Computed values

| formula | symmetry | case | functional | result |
|---|---|---|---|---|
| Nb0.233Zr0.767C | Fm-3m, no. 225 | random alloy | r²SCAN | mean nearest-neighbour Nb–C distance 2.29 angstrom; mean nearest-neighbour Zr–C distance 2.34 angstrom |
| Mg0.75Mn0.25V2O4 | I4_1/a, no. 88 | random alloy | r²SCAN+U | mean nearest-neighbour Mg–O distance 1.97 angstrom; mean nearest-neighbour Mn–O distance 2.02 angstrom |
| GdDyO3 | Ia-3, no. 206 | random alloy | r²SCAN | mean nearest-neighbour Gd–O distance 2.32 angstrom; mean nearest-neighbour Dy–O distance 2.29 angstrom |
| Te0.938Se0.062O3 | R-3c, no. 167 | random alloy | r²SCAN | mean nearest-neighbour Te–O distance 1.92 angstrom; mean nearest-neighbour Se–O distance 1.82 angstrom |
| Cu3AsS2.5Se1.5 | I-42m | random alloy | r²SCAN | mean nearest-neighbour Cu–S distance 2.28 angstrom; mean nearest-neighbour Cu–Se distance 2.40 angstrom; mean nearest-neighbour As–S distance 2.29 angstrom; mean nearest-neighbour As–Se distance 2.41 angstrom |
| Hf0.375Zr0.625SiO4 | I4_1/amd, no. 141 | random alloy | r²SCAN | mean nearest-neighbour Hf–O distance 2.19 angstrom; mean nearest-neighbour Zr–O distance 2.20 angstrom |
| ZnSnSbP | I-42d, no. 122 | random alloy | r²SCAN+rVV10 | mean nearest-neighbour Zn–Sb distance 2.61 angstrom; mean nearest-neighbour Zn–P distance 2.40 angstrom; mean nearest-neighbour Sn–Sb distance 2.79 angstrom; mean nearest-neighbour Sn–P distance 2.56 angstrom |
| SrZr0.875Sn0.125O3 | Pnma, no. 62 | random alloy | r²SCAN | mean nearest-neighbour Zr–O distance 2.10 angstrom; mean nearest-neighbour Sn–O distance 2.07 angstrom |
| Co0.5Mn0.5Si | P213 | random alloy | r²SCAN | average Co–Co nearest-neighbor distance 2.73 angstrom; mean nearest-neighbour Co–Mn distance 2.76 angstrom; mean nearest-neighbour Co–Si distance 2.38 angstrom; average Mn–Mn nearest-neighbor distance 2.72 angstrom; mean nearest-neighbour Mn–Si distance 2.41 angstrom |
| Ti3Ga0.25Ge0.75C2 | P6_3/mmc, no. 194 | random alloy | r²SCAN | mean nearest-neighbour Ti–Ga distance 2.77 angstrom; mean nearest-neighbour Ti–Ge distance 2.76 angstrom; average Ga–Ga nearest-neighbor distance 3.05 angstrom; mean nearest-neighbour Ga–Ge distance 3.06 angstrom; average Ge–Ge nearest-neighbor distance 3.11 angstrom |
| La2NiPt0.75Mn0.25O6 | P2_1/c, no. 14 | random alloy | r²SCAN+U | mean nearest-neighbour Pt–O distance 2.02 angstrom; mean nearest-neighbour Mn–O distance 1.93 angstrom |
| Zr0.875Ru0.125O2 | P2_1/c, no. 14 | random alloy | r²SCAN | mean nearest-neighbour Zr–O distance 2.16 angstrom; mean nearest-neighbour Ru–O distance 2.16 angstrom |
| Zr5Pt2.25Sb0.75 | P63/mcm | random alloy | r²SCAN | mean nearest-neighbour Zr–Pt distance 2.92 angstrom; mean nearest-neighbour Zr–Sb distance 2.99 angstrom; average Pt–Pt nearest-neighbor distance 3.22 angstrom; mean nearest-neighbour Pt–Sb distance 3.43 angstrom; average Sb–Sb nearest-neighbor distance 3.44 angstrom |
| ScMg0.733Al0.267 | Pm-3m, no. 221 | random alloy | r²SCAN | mean nearest-neighbour Sc–Mg distance 3.08 angstrom; mean nearest-neighbour Sc–Al distance 3.00 angstrom |
| Zr0.25Hf0.75 | P6_3/mmc, no. 194 | random alloy | r²SCAN | average Zr–Zr nearest-neighbor distance 3.19 angstrom; mean nearest-neighbour Zr–Hf distance 3.18 angstrom; average Hf–Hf nearest-neighbor distance 3.17 angstrom |
| Zn0.375Mg0.625V2O4 | I4_1/a, no. 88 | random alloy | r²SCAN+U | mean nearest-neighbour Zn–O distance 1.97 angstrom; mean nearest-neighbour Mg–O distance 1.97 angstrom |